Bi2PtSrBa3 (space group Immm) by r²SCAN+rVV10 => hole mass (along a) 0.64 m_e, hole mass (along c) 0.95 m_e, hole mass (along b) 3.0 m_e
NiC2N4H2 (nickel hydrogencyanamide) (space group Pnnm) by r2SCAN meta-GGA => hole mass (along c) 0.93 m_e, hole mass (along b) 3.3 m_e, hole mass (along a) 6.5 m_e
VNCl4 (space group P-1) by r²SCAN+U+rVV10 => hole mass (at 18° from [11−1]) 1.7 m_e, hole mass (at 9° from [011]) 2.2 m_e, hole mass (at 19° from [101]) 6.0 m_e
SrGe2O3S2 (space group P21/c) by r2SCAN meta-GGA => hole mass (along b) 3.2 m_e, hole mass (at 5° from the normal to the ab plane) 6.4 m_e, hole mass (at 5° from a) 12 m_e
stannite MnCu2GeTe4 by r²SCAN+rVV10 => hole mass (in the ab plane) 0.70 m_e, hole mass (along c) 0.55 m_e
Ba2GeSi3O10 (space group P21) by r2SCAN meta-GGA => hole mass (along c) 3.4 m_e, hole mass (along b) 13 m_e, hole mass (normal to the bc plane) 24 m_e
Sr3BaN2H2 (space group Cm) by r2SCAN meta-GGA => hole mass (at 10° from c) 7.2 m_e, hole mass (along b) 7.4 m_e, hole mass (at 10° from the normal to the bc plane) 11 m_e
Na2Nb2P6O21 (space group P63/m) by r2SCAN meta-GGA => hole mass (in the ab plane) 3.6 m_e, hole mass (along c) 24 m_e
Pa2MnTl2S6 (space group C2/m) by r²SCAN+rVV10 => hole mass (along b) 5.1 m_e, hole mass (at 7° from a) 5.9 m_e
Ba4SeCl6 (space group Imm2) by r²SCAN+rVV10 => hole mass (along a) 1.8 m_e
CoNaAsCl6 (space group P312) by r²SCAN+U => hole mass (in the ab plane) 5.3 m_e, hole mass (along c) 5.1 m_e
C4H12Cl4S2Sn (space group P21/c) by r²SCAN+rVV10 => hole mass (at 12° from a) 1.7 m_e, hole mass (along b) 1.8 m_e, hole mass (at 12° from the normal to the ab plane) 4.5 m_e